{"compound": "β-Si3N4(0001) with 6.0 NH2 and 6.0 NH per nm²", "system": "reaction N-AlEt2* + NH3 + NH3 → N-AlEt(NH2)* + C2H6 + NH3 (co-reactant's ligand exchange; following N-H* + AlEt3 → N-AlEt2* + C2H6; the grafted Al is bonded to one N and two NH2 of the surface), 1.50 nm² cell", "method": "r²SCAN+rVV10", "length of the new Al-N bond in the product [Å]": 1.77}
{"compound": "zinc-blende-type GaN alloyed with Be and Ti at cation fractions of 4.17% and 4.17%, respectively", "system": "σ = 0, single SQS configuration, Ga44Be2Ti2N48", "method": "r²SCAN+rVV10", "remark": "not checked against measurements", "energy relative to the wurtzite phase [meV per formula unit]": 21.6}
{"compound": "aqueous [Ce(SO4)(H2O)7]²⁺/⁺ couple", "system": "ligand, in any protonation state: sulfate", "method": "ωB97M-V/SMD//B3LYP-D4 with 12 explicit outer waters", "remark": "the method's mean absolute error on like measurements is 0.19 V", "standard reduction potential vs SHE [V]": 2.02}
{"compound": "freestanding HfO2 membrane with (001) faces and 6 cation layers, derived from the tetragonal P42/nmc polymorph", "system": "top and bottom surfaces each with 2 O swapped for as many NH per 25 Å², Miller indices of the 3.6 × 3.6 × 5.2 Å cell", "method": "PBEsol on r²SCAN+rVV10 geometries", "remark": "not checked against measurements; the bare film is only metastable; it may have no barrier to the lower form; only metastable", "energy change from the bare film (per O replaced by NH, taking up NH3 and giving off H2O, negative if favorable) [eV]": 1.037}
{"compound": "amorphous oxide of In and Zn in the atomic ratio 1:5", "system": "Zn atom (bonded to 4 O; to 5 O without the defect; 2.56 Å from the defect) at an O vacancy holding one H (charge +1; as H on metal; the missing O was bonded to 4 Zn; nearest metals Zn at 1.9 Å, Zn at 1.9 Å, Zn at 2.1 Å, Zn at 2.6 Å and Zn at 3.2 Å)", "method": "r2SCAN", "remark": "such values missed their lab check; a learned potential made the glass", "quadrupole coupling C_Q of ⁶⁷Zn [MHz]": 39.4, "field-gradient asymmetry η": 0.16}
{"compound": "a-In–Ga–Zn–O with cation ratio In:Ga:Zn = 1:3:6", "system": "O atom (bonded to 1 In, 1 Ga and 1 Zn; to 1 In, 1 Ga and 2 Zn without the defect; 2.67 Å from the defect) at an O vacancy holding one H (charge -1; as H on metal; the missing O was bonded to 1 In, 1 Ga and 2 Zn; nearest metals Zn at 1.6 Å, Zn at 1.8 Å, Ga at 2.2 Å, In at 2.3 Å and Zn at 2.6 Å)", "method": "LAK on r²SCAN geometries", "remark": "such values missed their lab check; a learned potential made the glass; it may ionize in a larger cell; metals trap two of the electrons, and in HSE06 such forms are almost never as stable as charge +1", "quadrupole coupling C_Q of ¹⁷O [MHz]": -5.19}
{"compound": "amorphous In-Ga oxide (In:Ga = 3:1)", "system": "O atom (bonded to 3 In at 2.04 to 2.09 Å), defect-free, quenched sample 8", "method": "r²SCAN with semicore states", "remark": "such values missed their lab check; a learned potential made the glass", "quadrupole coupling C_Q of ¹⁷O [MHz]": 5.18}
{"compound": "amorphous oxide of Ga and Zn in the atomic ratio 1:5", "system": "Ga atom (bonded to 4 O; 3.51 Å from the defect) at interstitial H (charge -1; as H on metal; nearest metals Zn at 1.6 Å, Zn at 1.7 Å, Ga at 3.3 Å, Zn at 3.4 Å and Zn at 3.5 Å)", "method": "r2SCAN", "remark": "not checked against measurements; a learned potential made the glass; usually not the lowest form at this charge; includes a lasting rearrangement of the glass; without the cell's charged background, about 0.2 eV higher per unit of positive charge; with the core hole its sign may differ", "initial-state Ga 1s binding-energy shift (relative to its element's mean in the defect-free film) [eV]": 0.16, "initial-state Ga 1s binding-energy shift (relative to the same atom without the defect) [eV]": 0.06}
{"compound": "gas-phase conversion of MoHCl4 to MoH2Cl3 via protonolysis by H2 with release of HCl", "method": "transition-state theory with Eckart tunneling on PBE0-D3(BJ)//ωB97X-D3(BJ)", "remark": "the same calculation in ωB97M-V missed its lab check on rates; a lower saddle may exist", "log10 of the rate constant in cm³ molecule⁻¹ s⁻¹ (100 °C, high-pressure limit)": -24.4, "log10 of the rate constant in cm³ molecule⁻¹ s⁻¹ (200 °C, high-pressure limit)": -21.8, "log10 of the rate constant in cm³ molecule⁻¹ s⁻¹ (300 °C, high-pressure limit)": -20.0, "log10 of the rate constant in cm³ molecule⁻¹ s⁻¹ (400 °C, high-pressure limit)": -18.8}
{"compound": "α-aluminum oxide", "system": "point defect Ni_Al, overall spin moment 2 μB when the defect charge is -1, 1 μB when it is -2", "method": "r2SCAN", "remark": "such values missed their lab check", "relaxation energy (charge -1, from the geometry of charge -2) [eV]": 1.56, "Huang Rhys factor (charge -1, from the geometry of charge -2)": 32, "effective phonon energy (charge -1, along the -1/-2 configuration coordinate) [meV]": 42, "effective phonon energy (charge -2, along the -1/-2 configuration coordinate) [meV]": 34, "emission width at 0 K (hole capture at charge -2) [eV]": 0.68}
{"compound": "bare Co(0001)", "system": "ordered monolayer of the carboxylic acid C8H8O2 (R-COOH → RCOO* + ½ H2, R = benzyl), 3.17 molecules per nm², 1 per cell", "method": "optB88-vdW on rev-vdW-DF2 geometries", "remark": "not checked against measurements", "reaction energy per molecule (from the uncoated surface and the gas, negative if favourable) [eV]": -1.69}
{"compound": "H-terminated Si(111) (one H per surface Si) after addition of 3.5 HF per nm²", "system": "recoil ejection of H from the surface, one trajectory with 4.511 eV imparted along the outward normal to the topmost atom, H, held to the surface by 1 H-Si bond, 1.15 nm² surface cell at 0 K", "method": "r²SCAN molecular dynamics", "rise of the H (at 1.87 fs) [Å]": 0.54, "rise of the H (at 4.01 fs) [Å]": 1.06, "rise of the H (at 6.72 fs) [Å]": 1.56, "rise of the H (at 10.25 fs) [Å]": 2.02, "rise of the H (at 16.19 fs) [Å]": 2.56}
{"compound": "amorphous oxide of Ga and Zn in the atomic ratio 2:1", "system": "Ga atom (bonded to 4 O and 1 H; to 4 O without the defect; 1.81 Å from the defect) at an O vacancy holding one H (charge +1; as H on metal; the missing O was bonded to 3 Ga; nearest metals Ga at 1.8 Å, Ga at 1.9 Å, Ga at 2.8 Å, Ga at 3.5 Å and Ga at 3.7 Å)", "method": "LAK on r²SCAN geometries", "remark": "such values missed their lab check; a learned potential made the glass; includes a lasting rearrangement of the glass", "quadrupole coupling C_Q of ⁷¹Ga [MHz]": -28.4}
{"compound": "a bilayer of WSiGeN4 (N-Ge-N-W-N-Si-N from the bottom) on WSiGeN4 (N-Si-N-W-N-Ge-N from the bottom) in AbBcBbA AcCbCcA stacking", "system": "sites lettered from the bottom, anions in capitals", "method": "LDA", "remark": "not checked against measurements", "energy relative to AbBcBbA BaAcAaB stacking [meV per unit cell]": 64.47, "interlayer spacing between the facing atomic planes [Å]": 3.523}
{"compound": "OH/H-terminated AlN(10-10) (one OH on each surface Al, one H on each surface N)", "system": "band of the bend of OH bonded to Al (mixed with the Al-O stretch of OH bonded to Al; 3 modes per cell) at the reacting site before the step O-H* + SiMe3(NMe2) → O-SiMe3* + HNMe2, 0.9 nm² supercell", "method": "rev-vdW-DF2", "harmonic wavenumber (intensity-weighted mean) [cm-1]": 831}
{"compound": "cubic gallium(III) phosphide", "system": "O_P-O_P, charge +2, C2v symmetry, local vibrational mode: the 2nd highest of 6 found about its light atoms, shared by the defect's O and O", "method": "r2SCAN", "isotope shift of the harmonic wavenumber (¹⁸O in place of ¹⁶O at both of the defect's O) [cm-1]": -16.3}
{"compound": "bare α-quartz SiO2(0001) surface, dangling bonds closed by siloxane bridges", "system": "band of the rock of CH3 bonded to N (mixed with the antisymmetric N-C stretch of CH3 bonded to N; the 4th highest in wavenumber of 4 such; one mode per cell) at the reacting site after the step SiMe3(NMe2) → SiMe3* + NMe2*, 1.4 nm² supercell", "method": "PBEsol", "remark": "not checked against measurements; the product may have lower forms; rough, from few k-points", "infrared intensity (per cell, summed over both in-plane directions) [km/mol]": 2.7}
{"compound": "gaseous Nb(SiMe3)Cl4⁺", "system": "doublet, rearranged, cation of: tetrachloro(trimethylsilyl)niobium", "method": "ωB97X-D3(BJ)", "Nb-Si distance [Å]": 3.863, "shortest Nb-Cl distance [Å]": 2.224}
{"compound": "CoSi2 (cobalt disilicide)", "space_group": "Fm-3m, #225", "system": "O trapped at a vacancy of Co", "method": "r2SCAN", "remark": "not checked against measurements", "log10 of the vacancies per host atom needed to trap half of the O (100 °C)": -16.8, "log10 of the vacancies per host atom needed to trap half of the O (400 °C)": -9.3, "log10 of the vacancies per host atom needed to trap half of the O (800 °C)": -5.8}
{"compound": "Ti5Si3 (pentatitanium trisilicide)", "space_group": "P63/mcm, #193", "system": "added Ti atom, having replaced one Si by kick-out, that Si pushed off its site", "method": "RPBE + defect scattering theory", "remark": "not checked against measurements; only the initial slope, as a whole at.% may add far less; less reliable, as a host atom has left its site", "residual resistivity in the dilute limit (averaged over directions) [μΩ cm per at.%]": 121}
{"compound": "β-silicon carbide", "system": "Va_C-B_C, 3C polytype, charge 0, spin 1/2, about Cs symmetry, nucleus: Si with 3 C at 1.87 to 1.92 Å, with the most spin", "method": "PBEsol on HSE06 geometries", "remark": "not a gapped ground state in this method; the isotropic part lacks core polarization", "isotropic ²⁹Si hyperfine coupling a [MHz]": -74.0, "axial ²⁹Si hyperfine coupling b (A∥ = a + 2b) [MHz]": -9.26}
{"compound": "Au (gold)", "space_group": "Fm-3m, #225", "system": "point defect F_i, in equilibrium with HF and H2 at 1 bar each, compound phases excluded", "method": "r²SCAN+rVV10 on rescaled r²SCAN geometries", "remark": "not checked against measurements", "log10 of the solubility in F atoms per host atom (100 °C)": -39.3, "log10 of the solubility in F atoms per host atom (400 °C)": -23.6, "log10 of the solubility in F atoms per host atom (800 °C)": -16.2}
{"compound": "wurtzite gallium(III) nitride", "space_group": "P63mc, #186", "system": "point defect Si_N, zero net charge, N↑ − N↓ = 1", "method": "r2SCAN", "on-site force constant of Si (softest direction) [eV/Å²]": 14.3, "on-site force constant of Si (intermediate direction) [eV/Å²]": 18.3, "on-site force constant of Si (stiffest direction) [eV/Å²]": 22.0}
{"compound": "a-In–Ga–Zn–O with cation ratio In:Ga:Zn = 1:1:4", "system": "O atom (bonded to 1 In, 1 Ga and 2 Zn; 2.80 Å from the defect) at interstitial H (charge -1; as H on metal; nearest metals In at 1.8 Å, In at 2.1 Å, Zn at 2.2 Å, Zn at 2.4 Å and Zn at 3.2 Å)", "method": "r2SCAN", "remark": "not checked against measurements; a learned potential made the glass; usually not the lowest form at this charge; without the cell's charged background, about 0.2 eV higher per unit of positive charge; with the core hole its sign may differ", "initial-state O 1s binding-energy shift (relative to its element's mean in the defect-free film) [eV]": -0.09, "initial-state O 1s binding-energy shift (relative to the same atom without the defect) [eV]": -0.28}
{"compound": "hydrolysis of the Y-O bond of Y(OH)2(H2O)-OSi(OH)3 under acidic conditions with H3O⁺ in aqueous solution (cluster model of a silicate of Y)", "system": "3 more waters included explicitly, 1 mol dm⁻³ etchant, proceeds by hydrolysis", "method": "LC-ωPBE-D3(BJ)/SMD//B3LYP-D4", "remark": "this method missed its lab check; the metal has fewer neighbors than in many solids, so may react far more easily than its film; the metal may hold too few waters; ωB97M-V's barriers on metals are below measured ones; forms with a further bridge, which can be much lower, were left out", "Gibbs energy barrier at 25 °C (largest rise from the reactants or any minimum reached first) [kJ/mol]": 45.6, "log10 of the Eyring rate per bond in s⁻¹ (25 °C, 1 mol/L of etchant)": 4.8}
{"compound": "diamond-cubic germanium", "system": "point defect Nb_Ge, q = +1, Nb relaxed into a vacancy–Nb_i-like complex, phonon–electron scattering omitted, n_def = 1 × 10^20 cm^-3", "method": "PBEsol (partly with r²SCAN force constants) + T-matrix and Boltzmann transport", "remark": "the same calculation in r2SCAN missed its lab check on dopants that give free carriers; rough, as its electronic state depends on the k-points; the host's gap nearly or wholly closes in this functional; rough, as an atom is too loosely held to be harmonic; the force constants are rough; sensitive to a small gap between the defect's levels", "lattice thermal conductivity at 300 K (with only the defect's mass change) [W/(m K)]": 48.6, "lattice thermal conductivity at 300 K (with only the defect's force-constant change) [W/(m K)]": 18.0}
{"compound": "dissociation of adsorbed Al(CH3)2 into adsorbed Al(CH3) and CH3 on the Al-terminated Ni2Al3(10-11) surface", "method": "harmonic transition-state theory on r²SCAN+rVV10//rev-vdW-DF2", "remark": "the same calculation in rev-vdW-DF2 missed its lab check on barriers", "log10 of the forward rate constant in s⁻¹ (200 °C)": 12.3, "log10 of the forward rate constant in s⁻¹ (300 °C)": 12.4, "log10 of the forward rate constant in s⁻¹ (400 °C)": 12.5, "log10 of the backward rate constant in s⁻¹ (300 °C, per site at unit coverages)": 6.4}
{"compound": "Ir diffusion along the symmetric tilt grain boundary of hcp Ru with boundary plane (10-12) and tilt axis [1-210]", "method": "r2SCAN", "remark": "this method missed its lab check", "migration barrier of the pair of substitutional Ir and a vacancy on Ru sites (along [1-210]) [eV]": 2.33, "migration barrier of the pair of substitutional Ir and a vacancy on Ru sites (along [10-1-1]) [eV]": 2.77}
{"compound": "vacant O site near the interface of orthorhombic-phase Hf0.5Zr0.5O2(100) on amorphous Al2O3", "system": "site with 2 Al and 1 Hf neighbors in amorphous Al2O3, 0.7 Å away from interface 1", "method": "HISS", "remark": "one site in one model; the same calculation in HSE06 missed its lab check", "transition level above valence band of orthorhombic Hf0.5Zr0.5O2 (+1/0) [eV]": 5.52}
{"compound": "CH3CH(CH3)CH3 adsorbed on Al/Cu-terminated θ-CuAl2(101)", "method": "rev-vdW-DF2", "zero-point energy change on adsorption [eV]": 0, "net Bader charge on the adsorbate [e]": -0.08, "work function change on adsorption (one adsorbate per 1.41 nm²) [eV]": -0.07, "highest harmonic wavenumber of the adsorbate [cm-1]": 2990}
{"compound": "the aqueous equilibrium [La(C3H3O4)(H2O)8]²⁺ ⇌ [La(C3H2O4)(H2O)8]⁺ + H⁺", "system": "ligand, in any protonation state: malonate", "method": "ωB97M-V/C-PCM//B3LYP-D4 with no outer waters and a literature proton hydration energy", "remark": "the same calculation in ωB97M-V/SMD missed its lab check", "pKa at 25 °C": 3.0}
{"compound": "Ta dissolved interstitially in a-SiCN:H with 39% H", "system": "lowest-energy site per supercell, averaged over supercells", "method": "DD-PBE0 on r²SCAN geometries", "remark": "not checked against measurements; the glass is a bond-switching model", "transition level above valence band (+2/+1) [eV]": 1.39, "transition level above valence band (+1/0) [eV]": 3.08}